Calculated properties

| Formula | Symmetry | System | Method | Remark | Smallest-magnitude principal component of A(²⁷Al) [MHz] | ²⁷Al principal hyperfine constant A$_{ii}$ (middle in magnitude) [MHz] | Aluminum-27 A-tensor principal value with the largest magnitude [MHz] |
|---|---|---|---|---|---|---|---|
| θ-alumina | C2/m | Hf substitutional on Al next to an Al vacancy, charge -1, spin 1/2, on the Al site with 4 O at a mean 1.77 Å and the Al site with 6 O at a mean 1.93 Å, about Cs symmetry, nucleus: Al with 6 O at 1.84 to 1.97 Å, part of the defect, 3.48 Å from the atom with the most spin | DFT-HSE06 | the isotropic part lacks core polarization | 0.61 | -0.78 | -0.79 |
| w-aluminum nitride | - | Mg substitutional on Al next to a Zn substitutional on Al, charge 0, spin 1, about Cs symmetry, nucleus: Al with 4 N at 1.84 to 1.92 Å, 3.84 Å from the atom with the most spin, mean of 2 alike | DFT-HSE06 | the isotropic part lacks core polarization | -11.1 | -12.7 | -12.9 |